HfTiS3Se (space group P1, No. 1); HSE06+D3(BJ); calculated bandgap energy: 0.82 eV
Cu2ZnGeS2Te2 (space group P1); PBEsol (remark: doubtful: the gap is so narrow that the bands may be crossed or inverted); calculated bandgap energy: 0.14 eV